Calculated properties

A Zn atom (bonded to 4 O; 3.29 Å from the defect) at interstitial H (charge -1; as H on metal; nearest metals Ga at 1.6 Å, In at 2.9 Å, Zn at 2.9 Å, In at 3.1 Å and Zn at 3.1 Å) in InGaZnO$_{4}$ in a low-density amorphous state at 4.75 g/cm³ was studied in r2SCAN (remark: not checked against measurements; a learned potential made the glass; the structure isn't a minimum in HSE06; usually not the lowest form at this charge; includes a lasting rearrangement of the glass; without the cell's charged background, about 0.2 eV higher per unit of positive charge; with the core hole its sign may differ), where its Zn 1s binding energy shift without final-state effects, relative to the Zn average in the defect-free film equals -0.15 eV and its defect-induced initial-state shift in the Zn 1s binding energy of the same atom equals 0.07 eV.
The reaction O-[C3H9Si]* + Hf(MeCp)2Me2 → O-Hf(MeCp)2Me* + [C3H9Si]Me (Hf(MeCp)2Me2 = dimethylbis(methylcyclopentadienyl)hafnium) at a full inhibitor layer of (dimethylamino)trimethylsilane (bound by SiMe3(NMe2) + H* → SiC3H9* + C2H7N; 2.8 per nm²) on amorphous SiO2 with 4.1 OH per nm² (1.45 nm² cell, gas at 10 Pa) was studied in transition-state theory on ωB97M-V//r2SCAN+rVV10 (remark: not checked against measurements; a higher saddle may lie on the way; one patch of a glass that a learned potential made; the slab has a lower form; with estimated vibrations), where its log10(k/s⁻¹) from the adsorbed state at 250 °C equals -17.3.
The reaction O-H* + Hf(NMe2)4 → O-Hf(NMe2)3* + HNMe2 (Hf(NMe2)4 = tetrakis(dimethylamido)hafnium) at a full inhibitor layer of methoxytrimethylsilane (bound by SiMe3(OMe) + H* → SiC3H9* + CH4O; 2.5 per nm²) on a-HfO$_{2}$ with an OH site density of 6.7 sites/nm² (10 Pa gas pressure, 1.19 nm² cell) was studied in transition-state theory on ωB97M-V//r2SCAN+rVV10 (remark: not checked against measurements; a surface atom is drawn up, over an unknown barrier; one patch of a glass that a learned potential made; the top may be a constrained point on the way into the layer; with estimated vibrations), where its log10 of net reaction events per site per second at 150 °C, disregarding competing reactions equals -13.3, its log10 of net reaction events per site per second at 250 °C, disregarding competing reactions equals -11.8 and its log10 of net reaction events per site per second at 350 °C, disregarding competing reactions equals -10.8.
Within r2SCAN+rVV10, the band of the symmetric N-H stretch of NH2 bonded to Si (one mode per cell) at the reacting site after the step N-H* + SiMe3(NMe2) → N-SiMe3* + HNMe2 on Si(100)-(2×1) surface made up of H–Si–Si–NH$_{2}$ dimers with all NH$_{2}$ groups on one side of the row (1.2 nm² surface cell) (remark: the product may have lower forms) is found to have a wave number (harmonic) of 3462 1/cm, a 0→1 transition wavenumber (Morse oscillator estimate) of 3303 1/cm and a vibrational wavenumber in the harmonic approximation with hydrogen exchanged for deuterium of 2503 1/cm.